Formula; Symmetry; Method; min. optical phonon freq. at Γ (imag. as negative) [cm^-1]
BaSrPdGa; R3m; PET-OMAD-S (machine-learned potential); 51.96
cubic zirconium(IV) telluride (ZrTe2); Fd-3m, No. 227; DFT-PBEsol; 59.08